DFT results

With r2SCAN meta-GGA, we obtain for NaInBr₂ [#141] a calculated Kane energy E_P of the lowest direct interband transition of 1.84 eV. With r2SCAN meta-GGA, we obtain for ordered In₀.₅Al₀.₅S [#160] a calculated Kane energy E_P of the lowest direct interband transition of 2.78 eV. Calculations on spinel CdSc₂S₄ with r2SCAN+rVV10 yield a calculated Kane energy E_P of the lowest direct interband transition of 1.04 eV. Calculations on PtS₂ (platinum disulfide) [#166] (gap: HSE06, wavelength: 589, thickness: 500) with r2SCAN meta-GGA yield a calculated Kane energy E_P of the lowest direct interband transition of 0.97 eV. With r2SCAN+U, we obtain for epsilon-ferric oxide a calculated Kane energy E_P of the lowest direct interband transition of 0.00 eV, a calculated energy of the absorption threshold above the fundamental gap of 0.22 eV, a refractive-index anisotropy at 589 nm of 0.054 and an index of refraction n for 589 nm light of 2.72. Experimentally, Fe2O3 (R-3c) has a refractive index of 3.01 (at 589 nm, 298 K). Experimentally, Fe2O3 (hematite, R-3c) has a size of the birefringence of 0.28 (at 589 nm, approximate). Calculations on K₅TeSe₂ [#87] with r2SCAN meta-GGA yield a calculated Kane energy E_P of the lowest direct interband transition of 0.00 eV. Calculations on Hg₂SnSe₄ [#19] with r2SCAN+rVV10 yield a calculated Kane energy E_P of the lowest direct interband transition of 2.09 eV and a calculated energy of the absorption threshold above the fundamental gap of 0.24 eV. With r2SCAN+rVV10, we obtain for Ga₈Sn₃Te₁₇ [#6] a calculated Kane energy E_P of the lowest direct interband transition of 0.20 eV. With r2SCAN meta-GGA, we obtain for K₂Ba₅Sb₃As [#63] a calculated Kane energy E_P of the lowest direct interband transition of 0.42 eV. With r2SCAN+U, we obtain for CaMnO₃ (calcium manganite) [#148] a calculated Kane energy E_P of the lowest direct interband transition of 0.11 eV, a calculated energy of the absorption threshold above the fundamental gap of 0.04 eV, a refractive-index anisotropy at 589 nm of 0.257 and an index of refraction n for 589 nm light of 2.61. Calculations on W2TeSe3 [P-6m2] with r2SCAN meta-GGA yield a calculated Kane energy E_P of the lowest direct interband transition of 0.12 eV. With r2SCAN+U, we obtain for Ta₂V₄O₉ [#167] a calculated Kane energy E_P of the lowest direct interband transition of 0.07 eV, a calculated energy of the absorption threshold above the fundamental gap of 0.15 eV, a refractive-index anisotropy at 589 nm of 0.499 and an index of refraction n for 589 nm light of 2.86. With r2SCAN meta-GGA, we obtain for CuNb₂HSe₂S₂ [#51] a calculated Kane energy E_P of the lowest direct interband transition of 0.00 eV. With r2SCAN meta-GGA, we obtain for Ga₅AsTe₄ [#160] a calculated Kane energy E_P of the lowest direct interband transition of 2.92 eV. With r2SCAN meta-GGA, we obtain for Si₃As₁₁ [#6] (gap: HSE06, wavelength: 589, thickness: 500) a calculated Kane energy E_P of the lowest direct interband transition of 0.81 eV. Calculations on FeF4 [Fdd2] (gap: HSE06, wavelength: 193, thickness: 500) with r2SCAN+U yield a calculated Kane energy E_P of the lowest direct interband transition of 0.02 eV. With r2SCAN meta-GGA, we obtain for Ba7SrCaSi12O15(CN2)6N8 [P1] (gap: own, wavelength: 546, thickness: 500) a calculated Kane energy E_P of the lowest direct interband transition of 0.01 eV. With r2SCAN meta-GGA, we obtain for Nb₂VO₆ [#136] a calculated Kane energy E_P of the lowest direct interband transition of 0.00 eV. With r2SCAN meta-GGA, we obtain for Mg₂BeP₂ [#194] a calculated Kane energy E_P of the lowest direct interband transition of 0.00 eV. With r2SCAN+U, we obtain for CoFe₃Rh₈O₁₆ [#115] (gap: HSE06, wavelength: 496, thickness: 200) a calculated Kane energy E_P of the lowest direct interband transition of 0.86 eV. Calculations on Li₈Cu₈B₉C₃₀N₉I₁₆ [#3] (gap: HSE06, wavelength: 589, thickness: 500) with r2SCAN+rVV10 yield a calculated Kane energy E_P of the lowest direct interband transition of 3.26 eV. Calculations on K₂Te₃ (potassium tritelluride) [#62] with r2SCAN+rVV10 yield a calculated Kane energy E_P of the lowest direct interband transition of 0.00 eV. Calculations on Sr₃Cu₂O₆ [#65] with r2SCAN meta-GGA yield a calculated Kane energy E_P of the lowest direct interband transition of 0.00 eV. Calculations on Ba16GeO17 [P21/m] with r2SCAN+rVV10 yield a calculated Kane energy E_P of the lowest direct interband transition of 0.09 eV. Calculations on Sn₄O₇ [#84] (gap: G0W0, wavelength: 589, thickness: 500) with r2SCAN meta-GGA yield a calculated Kane energy E_P of the lowest direct interband transition of 0.00 eV. With r2SCAN+rVV10, we obtain for RbBaTiNbO₆ [#99] a calculated Kane energy E_P of the lowest direct interband transition of 0.04 eV. Calculations on HfO2 [Pnma] (gap: HSE06, wavelength: 589, thickness: 500) with r2SCAN meta-GGA yield a calculated Kane energy E_P of the lowest direct interband transition of 0.00 eV. Calculations on KB₃S₅ [#1] with r2SCAN+rVV10 yield a calculated Kane energy E_P of the lowest direct interband transition of 0.96 eV. With r2SCAN+rVV10, we obtain for layered lithium niobite a calculated Kane energy E_P of the lowest direct interband transition of 3.04 eV. With r2SCAN meta-GGA, we obtain for Pb₂TiO₄ [#135] a calculated Kane energy E_P of the lowest direct interband transition of 0.00 eV. With r2SCAN meta-GGA, we obtain for ScNbO₄ (scandium niobate) [#119] (gap: HSE06, wavelength: 193, thickness: 500) a calculated Kane energy E_P of the lowest direct interband transition of 1.96 eV. Calculations on AgScHfO4 [Pnma] with r2SCAN meta-GGA yield a calculated Kane energy E_P of the lowest direct interband transition of 0.13 eV.